Simulation summary

Ni0.5W0.38B0.12 amorphous alloy by r2SCAN meta-GGA (remark: a learned potential made the glass) → harmonic specific heat at 100 K 0.136 J g⁻¹ K⁻¹, harmonic specific heat at 150 K 0.177 J g⁻¹ K⁻¹, harmonic specific heat at 200 K 0.200 J g⁻¹ K⁻¹, harmonic specific heat at 250 K 0.213 J g⁻¹ K⁻¹, harmonic specific heat at 300 K 0.222 J g⁻¹ K⁻¹, harmonic specific heat at 400 K 0.232 J g⁻¹ K⁻¹
amorphous lanthanum-oxygen (40 at.% La and 60 at.% O), Si on the La site by HSE06 hybrid DFT (remark: this method failed its lab check; a learned potential made the glass; the carrier often lies away from the defect) → standard deviation of the (+1/0) trap level above EV among sites 0.14 eV, standard deviation of the (0/-1) trap level above EV among sites 0.17 eV
a-Al0.78Hf0.16Ta0.06Ox by r2SCAN+rVV10 (remark: a learned potential made the glass) → harmonic specific heat at 100 K 0.159 J g⁻¹ K⁻¹, harmonic specific heat at 150 K 0.270 J g⁻¹ K⁻¹, harmonic specific heat at 200 K 0.368 J g⁻¹ K⁻¹, harmonic specific heat at 250 K 0.447 J g⁻¹ K⁻¹, harmonic specific heat at 300 K 0.509 J g⁻¹ K⁻¹, harmonic specific heat at 400 K 0.594 J g⁻¹ K⁻¹
a-Te0.6Ge0.21Si0.19 by r2SCAN meta-GGA (remark: a learned potential made the glass) → static dielectric constant ε0 17.173